When GaEt3 adsorbed on bare hexagonal La2O3(0001) (adsorbed as the whole molecule, 0.83 per square nanometre) is calculated with r2SCAN+rVV10, the shortest adsorbate–surface Ga–O distance is 1.98 angstrom and the largest change in gallium-carbon bond length on adsorption is 0.042 angstrom.